Simulation summary

Compound, Case, Theory, "Lowest eigenvalue of the elastic dipole tensor in charge state +1, with the Fermi level at the VBM (positive for lattice expansion) [eV]", "Intermediate principal double-force moment of the defect (elastic dipole, positive = expansive), charge +1, Fermi level at the top of the valence band [eV]", "P_max(q = +1, E_F = E_VBM), largest eigenvalue of the elastic dipole tensor (positive = expansion) [eV]"
diamond cubic silicon, "(Al_Si–Te_Si) defect complex, minimum-energy configuration at every charge state", DD-r2SCAN, 9.8, 11.3, 11.3